Simulation summary

Q: What does r²SCAN give for orthorhombic Sr2Ni2Cu (Immm, No. 71)?
A: The cell volume per atom is 21 Å^3/atom.

Task: estimate the r²SCAN result for tetragonal MgNb2Ru3 (P4/mmm, No. 123).
Answer: cell volume per atom 16 Å^3/atom

Task: estimate the r2SCAN+rVV10 result for hexagonal Ba4RhCu2Zn (P-6m2, No. 187).
Answer: cell volume per atom 36 Å^3/atom

Task: estimate the r²SCAN result for Ti12Zn3Sb (Pmmm).
Answer: cell volume per atom 17 Å^3/atom